Computed values

| Compound | Symmetry | System | experiment | Method | Remark | Result |
|---|---|---|---|---|---|---|
| (101) CuAu4 surface | I4/mmm | slab thickness = 8.5 Å | Cu0.2Au0.8 (alloy): mean surface energy = 1.14 J/m² (1123 K) | r²SCAN | - | γ_surf 1.2 J/m2 |
| PtSc3C | Imma | neutral scandium antisite on the platinum site, 30-atom supercell | - | HSE06 | - | DOS within ~0.4 eV of E_F 0.485 states/eV per atom |
| (100) TiZrGe2O8 surface | Cmm2 | slab thickness = 9.6 Å | - | HSE06 | - | conduction band minimum below the vacuum level 5.6 eV |
| TaW2SnS8 | - | neutral S vacancy (next to 1 Ta and 2 W) in a sheet, 36-atom cell, from the pure elements | - | r²SCAN | doubtful: it includes the strain energy of another functional's geometry | defect formation energy 3.0 eV |
| CuPt2SrSi2 | - | slab model of the (10-10) surface, with a thickness of about 11 Å, orientation given in the ordered crystal's own axes | - | LDA | - | work function 4.5 eV |
| MgPt5Al2 | I4/mmm | (100) surface, 6.0 Å film | - | r²SCAN | - | computed electronic band gap 0.0 eV |
| (001) PtNbSi surface | Pnma | slab thickness = 11.0 Å | - | PBEsol | - | work function 4.5 eV |
| LiNbO2 | P63/mmc | - | - | PBEsol+DMFT | - | largest lasting magnetic moment of any d shell in the paramagnetic regime 0.000 μ_B; largest instantaneous d-shell magnetic moment 1.510 μ_B |
| (10-10) SnFe3Hf2 surface | P6_3/mmc | slab thickness = 8.8 Å | - | r²SCAN | doubtful: it includes the strain energy of another functional's geometry | γ_surf 2.4 J/m2 |
| (100) Bi2CuTi4 surface | I4/mcm | slab thickness = 10.5 Å | - | PBEsol | - | DOS within ~0.2 eV of E_F 1.324 states/eV per atom |
| Ni2ZrHfGe2 | Pmn2_1 | - | - | SOGGA | doubtful: it includes the strain energy of another functional's geometry | formation energy per atom -0.9 eV per atom |
| Pd3NiCu2 | P4/mmm | - | - | PBEsol | - | lowest Γ-point phonon frequency excluding acoustic modes (imaginary reported as negative) 109.5 cm⁻¹ |